Calculated properties

Q: What does r2SCAN meta-GGA give for dolomite-type BaTi(BO3)2 (R-3)?
A: The D_calc is 4.18 g/cm^3, the E_compound − E_competing phases is -8 meV per atom and the cohesive energy is 6.67 eV/atom.

Q: What does r²SCAN+rVV10 give for ScSbTe (Pnma)?
A: The D_calc is 6.45 g/cm^3, the E_compound − E_competing phases is 67 meV per atom and the cohesive energy is 4.13 eV/atom.